Simulation summary

| compound | space group | case | method | remark | result | experiment |
|---|---|---|---|---|---|---|
| MgTi2Ir | Fm-3m | - | optPBE-vdW | - | θD^el 278.5 K | - |
| SnSiAs2 | #122 | - | PBEsol | without LO-TO splitting | highest-frequency Γ mode without LO–TO splitting 389 cm^-1 | - |
| zinc-blende tin monocarbide | - | - | HSE06 | - | computed band-gap energy 1.57 eV | - |
| CdBiP | #24 | - | PBEsol | - | heat of formation 0.07 eV per atom | - |
| InGaZnO4 (indium gallium zinc oxide) | #160 | +0.75% uniaxial strain along [1-100] | LDA | - | E(ε) − E(0) 0.315 meV atom⁻¹; axial stress under uniaxial loading (tensile positive) 1.170 GPa | - |
| Ca2CuO3 (dicalcium cuprate) | #71 | - | PBEsol | - | heat of formation -2.26 eV per atom | - |
| Pb5SnS5Se | P3m1 | +1.2% biaxial strain in the (0001) plane | PBEsol | - | computed band-gap energy 0.00 eV | - |
| CeSnO4 | #123 | - | PBEsol | - | cell volume per atom 12.2 Å³ per atom | - |
| GaAlB2N4 | #160 | at 9 GPa | r2SCAN | without LO-TO splitting | highest-frequency Γ mode without LO–TO splitting 1194 cm^-1 | - |
| SiC | Pnnm | - | WC | - | computed band-gap energy 0.29 eV | SiC (phase not stated): band gap = 3.26 eV |
| ScBiS2 | #1 | - | PET-MAD-S 1.6 (machine-learned potential) | doubtful | lowest zone-center optical phonon frequency (negative if imaginary) 25.88 cm^-1 | - |
| Sr4YSc7O16 | Pm | - | r2SCAN | - | effective mass of electrons 0.87 mₑ | - |
| ScSeF | #12 | +1.5% biaxial strain in the (001) plane | r2SCAN+D3(BJ) | without LO-TO splitting | highest-frequency Γ mode without LO–TO splitting 383 cm^-1 | - |
| MnPt3Ga2 | #164 | - | LDA | not the ground state | magnetic moment per atom 0.60 Bohr magnetons per atom | - |
| Ti3Ru3IrRh2Al3 | #44 | - | HSE06 | - | hole effective mass (harmonic mean over directions) 0.179 mₑ; Hill-averaged shear modulus GH 154.8 GPa; Young's modulus (Voigt–Reuss–Hill average) 382.8 GPa; Γ-point frequency of the computational cell's topmost phonon branch 381.1 cm^-1; excess enthalpy over a mechanical mixture of F-43m TiRuRhAl and F-43m TiRuIrAl 0.445 meV atom⁻¹; VRH Poisson's ratio 0.236 | - |
| Rb2SrPb2Se4 | #12 | - | r2SCAN | - | average distance from Pb to its 3 nearest neighbors 2.807 Å | - |
| HgRhNiIn | F-43m | on the lattice of MgRhNiIn | r2SCAN | - | magnetic moment per atom 0.00 Bohr magnetons per atom | - |
| Ti3Cu4 | #139 | -0.5% uniaxial strain along [001] | MACE-MPA-0 (machine-learned potential) | - | E(ε) − E(0) 0.149 meV atom⁻¹; axial stress under uniaxial loading (tensile positive) -0.691 GPa | - |
| Ca2AuP | Fm-3m | - | r2SCAN | - | cell volume per atom 22.7 Å³ per atom | - |
| VWCu2 | Cmmm | on the lattice of VWIr2 | PBEsol | - | N(E) within ~0.2 eV of EF 1.104 states/eV per atom; avg. Fermi velocity vF 2.740 10⁵ m/s; orientationally averaged unscreened plasma frequency 4.961 eV; orientationally averaged ρλ figure of merit 7.216 10⁻¹⁶ Ω m² | - |
| CaCoOS | Cmc21 | - | PBEsol+U | - | magnetic moment per atom 0.00 Bohr magnetons per atom | - |
| HfIn2Tl | I-4m2 | - | PET-OMat-S (machine-learned potential) | - | cell volume per atom 23.4 Å³ per atom | - |
| YZrB4 | P6/mmm | - | PBEsol | - | compression modulus 208 GPa | - |
| Ti3TaN | #221 | - | RPA@r2SCAN | - | heat of formation -0.71 eV per atom | - |
| ScBa2TaO6 | #38 | - | PET-MAD-S 1.6+D3(BJ) (machine-learned potential) | - | Hill-averaged shear modulus GH 82.99 GPa; Young's modulus (Voigt–Reuss–Hill average) 205.1 GPa; VRH Poisson's ratio 0.236; vL (polycrystal) 5.809 km/s; S-wave velocity of the polycrystalline material 3.415 km/s; θD^el 468.5 K | - |
| PbTi2O5 | #59 | - | evGW@r2SCAN | - | computed min. direct gap 5.458 eV | - |
| chalcopyrite lithium indium ditelluride | #122 | +2.4% biaxial strain in the (110) plane | r2SCAN+D3(BJ) | - | lowest zone-center optical phonon frequency (negative if imaginary) 45.03 cm^-1; average electronic part of the relative permittivity 6.442; direction-averaged n(0) 2.538 | - |
| Pd3HgO6 | #65 | on the lattice of Pd3ZnO6 | LDA | - | N(E) within ~0.2 eV of EF 0.216 states/eV per atom | - |
| ScZrSiGeAs2 | Pmm2 | - | LDA | - | computed band-gap energy 0.00 eV | - |
| Sn7Ge4Si | #156 | - | GFN1-xTB (tight binding) | - | compression modulus 54 GPa | - |
| Zn3CdSSe2Te | #1 | - | PET-OMat-S (machine-learned potential) | - | Hill-averaged shear modulus GH 23.00 GPa; Young's modulus (Voigt–Reuss–Hill average) 59.97 GPa; Γ-point frequency of the computational cell's topmost phonon branch 269.5 cm^-1; excess enthalpy over a mechanical mixture of I-4 Zn4SSe2Te and I-4 Cd4SSe2Te 6.837 meV atom⁻¹; VRH Poisson's ratio 0.304; vL (polycrystal) 4.006 km/s | - |
| Zr3Al3Si2C4 | #164 | - | PBEsol | - | heat of formation -0.28 eV per atom | - |